* amorphous In-Ga-Zn-O (In:Ga:Zn = 4:2:3), nearest metal to an H on metal at an O vacancy holding two H (charge +2): HSE06 on r²SCAN geometries (remark: such values missed their lab check, which had only other elements; a learned potential made the glass) mean magnitude of the ¹¹⁵In quadrupolar coupling constant C_Q over 4 sites where that atom is In 279 MHz, minimum magnitude of the ¹¹⁵In quadrupolar coupling constant C_Q over 4 In sites 204 MHz, maximum magnitude of the ¹¹⁵In quadrupolar coupling constant C_Q over 4 In sites 361 MHz, SD (1σ) of abs(C_Q) for ¹¹⁵In over 4 In sites 75 MHz
* a-InGaZnO4 at a low density of 5.53 g/cm³, metal with a share of the trapped electrons at an O vacancy (charge 0): HSE06 on r²SCAN geometries (remark: such values missed their lab check, which had only other elements; a learned potential made the glass; some sites may ionize in a larger cell; some sites include a lasting rearrangement of the glass) mean magnitude of the ¹¹⁵In quadrupolar coupling constant C_Q over 25 sites where that atom is In 288 MHz, minimum magnitude of the ¹¹⁵In quadrupolar coupling constant C_Q over 25 In sites 101 MHz, maximum magnitude of the ¹¹⁵In quadrupolar coupling constant C_Q over 25 In sites 459 MHz, SD (1σ) of abs(C_Q) for ¹¹⁵In over 25 In sites 89 MHz, average absolute ¹¹⁵In quadrupole coupling constant C_Q for the 3 sites where In is bonded to 3 O 313 MHz, average absolute ¹¹⁵In quadrupole coupling constant C_Q for the 20 sites where In is bonded to 4 O 287 MHz
* amorphous In-Ga-Zn-O (In:Ga:Zn = 3:1:2), nearest metal to an H on metal at an O vacancy holding two H (charge 0): LAK on r²SCAN geometries (remark: such values missed their lab check, which had only other elements; a learned potential made the glass; some sites include a lasting rearrangement of the glass) mean magnitude of the ¹¹⁵In quadrupolar coupling constant C_Q over 5 sites where that atom is In 187 MHz, minimum magnitude of the ¹¹⁵In quadrupolar coupling constant C_Q over 5 In sites 102 MHz, maximum magnitude of the ¹¹⁵In quadrupolar coupling constant C_Q over 5 In sites 280 MHz, SD (1σ) of abs(C_Q) for ¹¹⁵In over 5 In sites 69 MHz
* a-In-Zn-O (cation ratio In:Zn = 1:1), metal with a share of the trapped electrons at interstitial H (charge -1; with two electrons trapped on metals): HSE06 on r²SCAN geometries (remark: such values missed their lab check, which had only other elements; a learned potential made the glass; most sites may ionize in a larger cell; some sites aren't minima in HSE06; most sites include a lasting rearrangement of the glass; most sites are probably less stable than at charge +1) mean magnitude of the ¹¹⁵In quadrupolar coupling constant C_Q over 21 sites where that atom is In 278 MHz, minimum magnitude of the ¹¹⁵In quadrupolar coupling constant C_Q over 21 In sites 110 MHz, maximum magnitude of the ¹¹⁵In quadrupolar coupling constant C_Q over 21 In sites 457 MHz, SD (1σ) of abs(C_Q) for ¹¹⁵In over 21 In sites 94 MHz, average absolute ¹¹⁵In quadrupole coupling constant C_Q for the 6 sites where In is bonded to 3 O 343 MHz, average absolute ¹¹⁵In quadrupole coupling constant C_Q for the 10 sites where In is bonded to 4 O 265 MHz
* amorphous In-Zn oxide (In:Zn = 1:2), metal with a share of the trapped electrons at an O vacancy (charge 0): LAK on r²SCAN geometries (remark: such values missed their lab check, which had only other elements; a learned potential made the glass; some sites may ionize in a larger cell; some sites aren't minima in HSE06; some sites include a lasting rearrangement of the glass) average absolute ¹¹⁵In quadrupole coupling constant C_Q for the 3 sites where In is bonded to 5 O 155 MHz
* amorphous In-Ga-Zn oxide (In:Ga:Zn = 5:1:3), metal atom (of those within 4 Å) whose 1s level changes most at an O vacancy (charge +2): r²SCAN (remark: such values missed their lab check, which had only other elements; a learned potential made the glass; some sites aren't minima in HSE06; some sites include a lasting rearrangement of the glass) mean magnitude of the ¹¹⁵In quadrupolar coupling constant C_Q over 10 sites where that atom is In 278 MHz, minimum magnitude of the ¹¹⁵In quadrupolar coupling constant C_Q over 10 In sites 124 MHz, maximum magnitude of the ¹¹⁵In quadrupolar coupling constant C_Q over 10 In sites 371 MHz, SD (1σ) of abs(C_Q) for ¹¹⁵In over 10 In sites 75 MHz
* amorphous In-Ga-Zn-O (In:Ga:Zn = 1:2:1), metal with a share of the trapped electrons at an O vacancy holding one H (charge -1; with two electrons trapped on metals): LAK on r²SCAN geometries (remark: such values missed their lab check, which had only other elements; a learned potential made the glass; some sites may ionize in a larger cell; some sites aren't minima in HSE06; some sites include a lasting rearrangement of the glass; most sites are probably less stable than at charge +1) mean magnitude of the ¹¹⁵In quadrupolar coupling constant C_Q over 11 sites where that atom is In 317 MHz, minimum magnitude of the ¹¹⁵In quadrupolar coupling constant C_Q over 11 In sites 105 MHz, maximum magnitude of the ¹¹⁵In quadrupolar coupling constant C_Q over 11 In sites 395 MHz, SD (1σ) of abs(C_Q) for ¹¹⁵In over 11 In sites 83 MHz
* amorphous In-Ga-Zn oxide (In:Ga:Zn = 4:1:1), metal atom (of those within 4 Å) whose 1s level changes most at interstitial H (charge +1): HSE06 on r²SCAN geometries (remark: such values missed their lab check, which had only other elements; a learned potential made the glass; some sites aren't minima in HSE06; some sites include a lasting rearrangement of the glass) mean magnitude of the ¹¹⁵In quadrupolar coupling constant C_Q over 13 sites where that atom is In 213 MHz, minimum magnitude of the ¹¹⁵In quadrupolar coupling constant C_Q over 13 In sites 83 MHz, maximum magnitude of the ¹¹⁵In quadrupolar coupling constant C_Q over 13 In sites 336 MHz, SD (1σ) of abs(C_Q) for ¹¹⁵In over 13 In sites 84 MHz, average absolute ¹¹⁵In quadrupole coupling constant C_Q for the 6 sites where In is bonded to 5 O 248 MHz, average absolute ¹¹⁵In quadrupole coupling constant C_Q for the 7 sites where In is bonded to 6 O 184 MHz
* amorphous In-Ga-Zn-O (In:Ga:Zn = 10:1:1), metal with a share of the trapped electrons at interstitial H (charge -1; with two electrons trapped on metals): r²SCAN (remark: such values missed their lab check, which had only other elements; a learned potential made the glass; most sites may ionize in a larger cell; some sites aren't minima in HSE06; most sites include a lasting rearrangement of the glass; most sites are probably less stable than at charge +1) mean magnitude of the ¹¹⁵In quadrupolar coupling constant C_Q over 23 sites where that atom is In 224 MHz, minimum magnitude of the ¹¹⁵In quadrupolar coupling constant C_Q over 23 In sites 106 MHz, maximum magnitude of the ¹¹⁵In quadrupolar coupling constant C_Q over 23 In sites 381 MHz, SD (1σ) of abs(C_Q) for ¹¹⁵In over 23 In sites 81 MHz, average absolute ¹¹⁵In quadrupole coupling constant C_Q for the 7 sites where In is bonded to 3 O 255 MHz, average absolute ¹¹⁵In quadrupole coupling constant C_Q for the 14 sites where In is bonded to 4 O 216 MHz
* amorphous In-Ga-Zn-O (In:Ga:Zn = 2:1:2), metal with a share of the trapped electrons at interstitial H (charge -1; with two electrons trapped on metals): HSE06 on r²SCAN geometries (remark: such values missed their lab check, which had only other elements; a learned potential made the glass; most sites may ionize in a larger cell; some sites aren't minima in HSE06; most sites include a lasting rearrangement of the glass; most sites are probably less stable than at charge +1) mean magnitude of the ¹¹⁵In quadrupolar coupling constant C_Q over 19 sites where that atom is In 281 MHz, minimum magnitude of the ¹¹⁵In quadrupolar coupling constant C_Q over 19 In sites 151 MHz, maximum magnitude of the ¹¹⁵In quadrupolar coupling constant C_Q over 19 In sites 405 MHz, SD (1σ) of abs(C_Q) for ¹¹⁵In over 19 In sites 68 MHz, average absolute ¹¹⁵In quadrupole coupling constant C_Q for the 10 sites where In is bonded to 4 O 278 MHz, average absolute ¹¹⁵In quadrupole coupling constant C_Q for the 8 sites where In is bonded to 5 O 281 MHz
* In2O3 (amorphous), nearest metal to an H on metal at an O vacancy holding two H (charge +2): LAK on r²SCAN geometries (remark: such values missed their lab check, which had only other elements; a learned potential made the glass) mean magnitude of the ¹¹⁵In quadrupolar coupling constant C_Q over 4 sites where that atom is In 231 MHz, minimum magnitude of the ¹¹⁵In quadrupolar coupling constant C_Q over 4 In sites 82 MHz, maximum magnitude of the ¹¹⁵In quadrupolar coupling constant C_Q over 4 In sites 336 MHz, SD (1σ) of abs(C_Q) for ¹¹⁵In over 4 In sites 107 MHz
* amorphous In-Ga-Zn-O (In:Ga:Zn = 2:1:3), metal atom (of those within 4 Å) whose 1s level changes most at an O vacancy (charge +2): LAK on r²SCAN geometries (remark: such values missed their lab check, which had only other elements; a learned potential made the glass) mean magnitude of the ¹¹⁵In quadrupolar coupling constant C_Q over 4 sites where that atom is In 384 MHz, minimum magnitude of the ¹¹⁵In quadrupolar coupling constant C_Q over 4 In sites 336 MHz, maximum magnitude of the ¹¹⁵In quadrupolar coupling constant C_Q over 4 In sites 432 MHz, SD (1σ) of abs(C_Q) for ¹¹⁵In over 4 In sites 39 MHz
* amorphous In-Ga-Zn-O (In:Ga:Zn = 2:2:1), metal atom (of those within 4 Å) whose 1s level changes most at interstitial H (charge +1): LAK on r²SCAN geometries (remark: such values missed their lab check, which had only other elements; a learned potential made the glass; some sites include a lasting rearrangement of the glass) mean magnitude of the ¹¹⁵In quadrupolar coupling constant C_Q over 11 sites where that atom is In 240 MHz, minimum magnitude of the ¹¹⁵In quadrupolar coupling constant C_Q over 11 In sites 110 MHz, maximum magnitude of the ¹¹⁵In quadrupolar coupling constant C_Q over 11 In sites 370 MHz, SD (1σ) of abs(C_Q) for ¹¹⁵In over 11 In sites 94 MHz, average absolute ¹¹⁵In quadrupole coupling constant C_Q for the 7 sites where In is bonded to 5 O 246 MHz, average absolute ¹¹⁵In quadrupole coupling constant C_Q for the 4 sites where In is bonded to 6 O 230 MHz
* amorphous In-Ga-Zn-O (In:Ga:Zn = 2:1:1), metal with a share of the trapped electrons at an O vacancy (charge 0): r²SCAN (remark: such values missed their lab check, which had only other elements; a learned potential made the glass; some sites may ionize in a larger cell; some sites include a lasting rearrangement of the glass) mean magnitude of the ¹¹⁵In quadrupolar coupling constant C_Q over 29 sites where that atom is In 232 MHz, minimum magnitude of the ¹¹⁵In quadrupolar coupling constant C_Q over 29 In sites 129 MHz, maximum magnitude of the ¹¹⁵In quadrupolar coupling constant C_Q over 29 In sites 405 MHz, SD (1σ) of abs(C_Q) for ¹¹⁵In over 29 In sites 75 MHz, average absolute ¹¹⁵In quadrupole coupling constant C_Q for the 5 sites where In is bonded to 3 O 270 MHz, average absolute ¹¹⁵In quadrupole coupling constant C_Q for the 16 sites where In is bonded to 4 O 229 MHz
* amorphous In-Ga-Zn-O (In:Ga:Zn = 5:1:6), nearest metal to an H on metal at an O vacancy holding one H (charge +1): HSE06 on r²SCAN geometries (remark: such values missed their lab check, which had only other elements; a learned potential made the glass) mean magnitude of the ¹¹⁵In quadrupolar coupling constant C_Q over 4 sites where that atom is In 320 MHz, minimum magnitude of the ¹¹⁵In quadrupolar coupling constant C_Q over 4 In sites 209 MHz, maximum magnitude of the ¹¹⁵In quadrupolar coupling constant C_Q over 4 In sites 454 MHz, SD (1σ) of abs(C_Q) for ¹¹⁵In over 4 In sites 118 MHz
* a-In-Ga-O (cation ratio In:Ga = 3:1), metal with a share of the trapped electrons at an O vacancy (charge 0): HSE06 on r²SCAN geometries (remark: such values missed their lab check, which had only other elements; a learned potential made the glass; some sites may ionize in a larger cell; some sites aren't minima in HSE06; some sites include a lasting rearrangement of the glass) mean magnitude of the ¹¹⁵In quadrupolar coupling constant C_Q over 16 sites where that atom is In 249 MHz, minimum magnitude of the ¹¹⁵In quadrupolar coupling constant C_Q over 16 In sites 121 MHz, maximum magnitude of the ¹¹⁵In quadrupolar coupling constant C_Q over 16 In sites 421 MHz, SD (1σ) of abs(C_Q) for ¹¹⁵In over 16 In sites 77 MHz, average absolute ¹¹⁵In quadrupole coupling constant C_Q for the 3 sites where In is bonded to 3 O 351 MHz, average absolute ¹¹⁵In quadrupole coupling constant C_Q for the 8 sites where In is bonded to 4 O 239 MHz
* a-In-Zn-O (cation ratio In:Zn = 5:1), metal with a share of the trapped electrons at interstitial H (charge -1; with two electrons trapped on metals): LAK on r²SCAN geometries (remark: such values missed their lab check, which had only other elements; a learned potential made the glass; most sites may ionize in a larger cell; most sites include a lasting rearrangement of the glass; most sites are probably less stable than at charge +1) average absolute ¹¹⁵In quadrupole coupling constant C_Q for the 6 sites where In is bonded to 5 O 241 MHz
* a-In-Ga-O (cation ratio In:Ga = 2:1), nearest metal to an H on metal at an O vacancy holding one H (charge +1): HSE06 on r²SCAN geometries (remark: such values missed their lab check, which had only other elements; a learned potential made the glass; some sites include a lasting rearrangement of the glass) mean magnitude of the ¹¹⁵In quadrupolar coupling constant C_Q over 4 sites where that atom is In 223 MHz, minimum magnitude of the ¹¹⁵In quadrupolar coupling constant C_Q over 4 In sites 120 MHz, maximum magnitude of the ¹¹⁵In quadrupolar coupling constant C_Q over 4 In sites 302 MHz, SD (1σ) of abs(C_Q) for ¹¹⁵In over 4 In sites 79 MHz
* amorphous In-Ga-Zn-O (In:Ga:Zn = 1:1:2), metal with a share of the trapped electrons at an O vacancy holding one H (charge -1; with two electrons trapped on metals): HSE06 on r²SCAN geometries (remark: such values missed their lab check, which had only other elements; a learned potential made the glass; most sites may ionize in a larger cell; most sites include a lasting rearrangement of the glass; most sites are probably less stable than at charge +1) mean magnitude of the ¹¹⁵In quadrupolar coupling constant C_Q over 14 sites where that atom is In 302 MHz, minimum magnitude of the ¹¹⁵In quadrupolar coupling constant C_Q over 14 In sites 146 MHz, maximum magnitude of the ¹¹⁵In quadrupolar coupling constant C_Q over 14 In sites 487 MHz, SD (1σ) of abs(C_Q) for ¹¹⁵In over 14 In sites 108 MHz, average absolute ¹¹⁵In quadrupole coupling constant C_Q for the 3 sites where In is bonded to 3 O 365 MHz, average absolute ¹¹⁵In quadrupole coupling constant C_Q for the 9 sites where In is bonded to 4 O 315 MHz
* a-In-Zn-O (cation ratio In:Zn = 2:1), metal atom (of those within 4 Å) whose 1s level changes most at an O vacancy (charge +2): LAK on r²SCAN geometries (remark: such values missed their lab check, which had only other elements; a learned potential made the glass; some sites include a lasting rearrangement of the glass) mean magnitude of the ¹¹⁵In quadrupolar coupling constant C_Q over 5 sites where that atom is In 222 MHz, minimum magnitude of the ¹¹⁵In quadrupolar coupling constant C_Q over 5 In sites 166 MHz, maximum magnitude of the ¹¹⁵In quadrupolar coupling constant C_Q over 5 In sites 336 MHz, SD (1σ) of abs(C_Q) for ¹¹⁵In over 5 In sites 66 MHz
* amorphous In-Ga-Zn oxide (In:Ga:Zn = 1:1:4), metal atom (of those within 4 Å) whose 1s level changes most at interstitial H (charge +1): LAK on r²SCAN geometries (remark: such values missed their lab check, which had only other elements; a learned potential made the glass; most sites include a lasting rearrangement of the glass) mean magnitude of the ¹¹⁵In quadrupolar coupling constant C_Q over 4 sites where that atom is In 271 MHz, minimum magnitude of the ¹¹⁵In quadrupolar coupling constant C_Q over 4 In sites 216 MHz, maximum magnitude of the ¹¹⁵In quadrupolar coupling constant C_Q over 4 In sites 358 MHz, SD (1σ) of abs(C_Q) for ¹¹⁵In over 4 In sites 64 MHz
* amorphous In-Ga-Zn-O (In:Ga:Zn = 3:2:1), nearest metal to an H on metal at an O vacancy holding one H (charge -1; with two electrons trapped on metals): r²SCAN (remark: such values missed their lab check, which had only other elements; a learned potential made the glass; most sites may ionize in a larger cell; some sites include a lasting rearrangement of the glass; most sites are probably less stable than at charge +1) mean magnitude of the ¹¹⁵In quadrupolar coupling constant C_Q over 4 sites where that atom is In 242 MHz, minimum magnitude of the ¹¹⁵In quadrupolar coupling constant C_Q over 4 In sites 113 MHz, maximum magnitude of the ¹¹⁵In quadrupolar coupling constant C_Q over 4 In sites 375 MHz, SD (1σ) of abs(C_Q) for ¹¹⁵In over 4 In sites 125 MHz
* amorphous In-Ga-Zn-O (In:Ga:Zn = 1:3:2), metal with a share of the trapped electrons at an O vacancy holding one H (charge -1; with two electrons trapped on metals): r²SCAN (remark: such values missed their lab check, which had only other elements; a learned potential made the glass; some sites may ionize in a larger cell; some sites include a lasting rearrangement of the glass; most sites are probably less stable than at charge +1) mean magnitude of the ¹¹⁵In quadrupolar coupling constant C_Q over 10 sites where that atom is In 339 MHz, minimum magnitude of the ¹¹⁵In quadrupolar coupling constant C_Q over 10 In sites 158 MHz, maximum magnitude of the ¹¹⁵In quadrupolar coupling constant C_Q over 10 In sites 522 MHz, SD (1σ) of abs(C_Q) for ¹¹⁵In over 10 In sites 116 MHz, average absolute ¹¹⁵In quadrupole coupling constant C_Q for the 3 sites where In is bonded to 3 O 407 MHz, average absolute ¹¹⁵In quadrupole coupling constant C_Q for the 7 sites where In is bonded to 4 O 310 MHz
* a-In-Ga-O (cation ratio In:Ga = 1:5), metal with a share of the trapped electrons at interstitial H (charge -1; with two electrons trapped on metals): LAK on r²SCAN geometries (remark: such values missed their lab check, which had only other elements; a learned potential made the glass; some sites include a lasting rearrangement of the glass; most sites are probably less stable than at charge +1) mean magnitude of the ¹¹⁵In quadrupolar coupling constant C_Q over 8 sites where that atom is In 345 MHz, minimum magnitude of the ¹¹⁵In quadrupolar coupling constant C_Q over 8 In sites 227 MHz, maximum magnitude of the ¹¹⁵In quadrupolar coupling constant C_Q over 8 In sites 407 MHz, SD (1σ) of abs(C_Q) for ¹¹⁵In over 8 In sites 59 MHz